Compound  Space group  System  Theory  Remark  Result
Rh  Fm-3m  Y_Rh center  PBEsol  this method missed its lab check  isotropic principal value of the elastic dipole (positive if it expands the crystal) 16.4 eV
Al–Bi pair (neutral atoms, isolated)  -  lowest electronic state found, relative to the separate atoms  scalar-relativistic r2SCAN  not checked against measurements; lacks spin-orbit coupling, which matters here  interaction energy (1 Å apart) 136.8 eV; interaction energy (1.1 Å apart) 88.57 eV; interaction energy (1.2 Å apart) 58.48 eV; interaction energy (1.3 Å apart) 39.09 eV; interaction energy (1.4 Å apart) 26.20 eV; interaction energy (1.5 Å apart) 17.43 eV